{"compound": "Ca7FeNb8F48", "space_group": "No. 2", "method": "r2SCAN", "mean atomic volume [Å3/atom]": 17.3}
{"compound": "K2Ti4O9", "space_group": "C2/m", "method": "r2SCAN", "calculated density [g/cm³]": 3.44, "decomposition energy ΔEd (compound minus competing phases) [meV/atom]": 0, "atomisation energy per atom [eV atom⁻¹]": 6.18}
{"compound": "HgGeSb2", "space_group": "No. 122", "method": "HSE06+D3", "calculated density [g/cm³]": 7.17, "decomposition energy ΔEd (compound minus competing phases) [meV/atom]": 110}
{"compound": "BiInTe", "space_group": "No. 11", "method": "r2SCAN", "mean atomic volume [Å3/atom]": 35.8}
{"compound": "Zr8NbV15O56", "space_group": "R3", "method": "HSE06", "theoretical band gap including spin-orbit coupling [eV]": 4.05}
{"compound": "MgTiF6", "space_group": "R-3", "method": "r2SCAN", "calculated density [g/cm³]": 2.94, "decomposition energy ΔEd (compound minus competing phases) [meV/atom]": -62, "atomisation energy per atom [eV atom⁻¹]": 5.21}
{"compound": "MgZr3O", "space_group": "No. 63", "system": "Cl_i defect", "method": "r2SCAN", "binding energy for single-Cl insertion [eV]": 0.78, "ΔV on adding one Cl atom [Å³]": 17.4, "Cl-induced change in net cell magnetic moment (one atom added) [Bohr magnetons]": 0.00}
{"compound": "Sc2NpO6", "space_group": "No. 150", "method": "r2SCAN", "remark": "the magnetic order is undecided", "site magnetic moment (max.) [Bohr magnetons]": 1.01, "magnetic polarization J [T]": 0.10, "energetic preference for ferromagnetism over the lowest-lying alternative ordering [meV per magnetic atom]": 0.0}
{"compound": "YNi4Zn8", "space_group": "No. 139", "system": "(3 1 0) facet, nonmagnetic calculation", "method": "r2SCAN", "γ_surf [J m-2]": 1.54}
{"compound": "Ba2PdGe3", "space_group": "No. 69", "system": "(0 1 0) facet", "method": "PBEsol", "γ_surf [J m-2]": 0.87}
{"compound": "Li2Cr3TiO8", "space_group": "No. 12", "method": "HSE06", "mean atomic volume [Å3/atom]": 10.1}
{"compound": "Bi2In3S7", "space_group": "No. 36", "system": "neutral V_In defect, at the In-rich extreme", "method": "r2SCAN+rVV10", "formation energy E_f [eV]": -0.56}
{"compound": "YTiSi", "space_group": "No. 129", "system": "nonmagnetic calculation", "method": "r2SCAN+rVV10", "theoretical band-gap energy [eV]": 0.00}
{"compound": "ZrMo2Al4", "space_group": "No. 139", "method": "RPA on RPBE's orbitals, for r2SCAN's lowest face", "surface energy γ (RPA) [J m-2]": 1.98}
{"compound": "Ti3Rh5", "space_group": "No. 55", "system": "(0 4 1) facet", "method": "r2SCAN", "workfunction [eV]": 4.60}
{"compound": "YMg3Ni", "space_group": "No. 11", "method": "r2SCAN+rVV10", "shear elastic modulus [GPa]": 22, "Young's modulus (Y) [GPa]": 57}